Formula & Method & Remark & Interface separation energy [J/m^2] \\
\hline
I4/m Nb5Te4(110) on R-3c LaAlO3(10-14) & r2SCAN+rVV10 & this method failed a lab check: work of separation & 0.63 \\